Computed values

When a Si atom (in SiH3; bonded to 3 H, and to Si of the surface) of reacted SiH3Cl (split into SiH3 (on Si) and Cl (on Si)) on clean Si(100)-p(2×2) with buckled dimers (0.85 nm⁻² coverage) is calculated with r2SCAN on r2SCAN+rVV10 geometries (remark: other products may be lower), the Bader effective charge of silicon in the ground state is 1.96 e, the Bader charge of Si with the core hole (hole charge included) is 0.87 e and the Bader electrons gained by the adsorbate upon core-hole creation (overestimates the charge transfer) is 0.87.
We ran rev-vdW-DF2 on the reaction Ru(chd)* → Ru* + chd* on Ru(0001) precovered with 1.9 C6H6 per nm² (1.59 nm² cell, chd: 1,3-cyclohexadiene) (remark: the saddle is mainly another motion than the bond's breaking) and found that its Ru–C distance in the transition state, breaking bond is 3.49 Å, its TS imaginary mode frequency with a frozen slab (absolute value) is 163 1/cm, its net Bader charge of the adsorbate at the transition state is -0.29 e and its ZPVE correction to the forward barrier height is -0.08 eV.
We ran RPBE-D3//r2SCAN+rVV10 on the Mo(CO)6/monoclinic HfO2(-111) adsorption system, bare surface (molecular adsorption, coverage 0.76 nm⁻²) (remark: not checked against measurements) and found that its Ead (negative values indicate attraction to the surface) is -0.64 eV.
When CF4 on α-cristobalite SiO2(101) with 4.9 Si-CH3/nm² (molecular adsorption, coverage 0.61 nm⁻²) is calculated with r2SCAN+rVV10, the shortest nonbonded F···H distance between adsorbate F and surface H is 2.57 Å and the largest-magnitude change in C-F bond length on adsorption (signed) is 0.002 Å.
When Os on Ga's site in InGaZnO4 [P2/m] (Ga and Zn ordered in rows, charge +3, spin 1, about Cs symmetry, nucleus: Zn with 4 O at 1.91 to 2.10 Å, 3.32 Å from the atom with the most spin, mean of 2 alike) is calculated with DD-PBE0 on HSE06 geometries (remark: the isotropic part lacks core polarization), the ⁶⁷Zn isotropic hyperfine interaction A_iso is 2.55 MHz and the ⁶⁷Zn dipolar hyperfine coupling T (A∥ = a_iso + 2T) is 0.30 MHz.
We ran r2SCAN + transition-state theory on interstitial H in amorphous Ga2O3 (180-atom sample no. 8) (remark: a learned potential made the glass; the activation energy is too high, to judge by measurements) and found that its activation energy for defect diffusion (charge +1, 100–400 °C) is 1.29 eV and its log10 D0 (cm²/s), q = +1, 100–400 °C is -1.8.
When an unsupported 1.1-nm-thick nanosheet with (100) faces, made of cubic Mo [Im-3m, cubic] (7 atomic layers thick, top surface covered by an ordered nitrogen overlayer at 10.1 atoms nm⁻²) is calculated with RPBE on rescaled r2SCAN geometries (remark: this method missed its lab check on elements' work functions), the work function Φ averaged over both faces is 3.56 eV.
We ran hybrid DFT (HSE06) on B_Si in alpha-Si3N4 (Wyckoff position 6c, 4-fold coordinated by N, mean distance 1.73 Å, elemental reservoirs) (remark: not checked against measurements) and found that its defect formation energy at mid-gap is 1.03 eV, its defect charge state q (EF at midgap) is -1 e, its defect formation energy ΔHD,q (q = 0, EF = EV) is 3.20 eV and its defect formation energy ΔHD,q (q = -1, EF = EV) is 4.10 eV.
We ran RPBE//r2SCAN+rVV10 on the reaction Hacac → acac* + H* (by O-H scission; Hacac = acetylacetone (enol)) on clean (110) facet of W (slab cell with a surface area of 1.13 nm²) (remark: r2SCAN+rVV10 missed its lab check on barriers) and found that its activation energy Ea referenced to the adsorbed state is 0.78 eV and its ΔE‡ relative to the separated reactants is 0.14 eV.